Computed values

Within r²SCAN ΔSCF on r²SCAN+rVV10 geometries, a surface Ir atom (bonded to 9 Ir, and to N of the adsorbate; 1.3 Å below the adsorbate-free surface's top heavy atom) beside intact adsorbed pyrrole on 0.25 ML O(fcc)/Ir(111)-(2×2) (adsorbate coverage of 0.98 per nm²) (remark: its lab check passed, but had no case like this; a bond of the surface opens) is found to have an Ir 4f7/2 BE (vs. EF, one-point calibration to experiment) of 60.84 eV, a binding energy offset of the iridium 4f7/2 photoemission peak from the substrate's own peak of 0.03 eV, an Ir 4f7/2 core-level shift excluding final-state screening, relative to the same line of the substrate of -0.09 eV and an Ir 4f7/2 core-level shift from the substrate line (final-state part only) of 0.12 eV.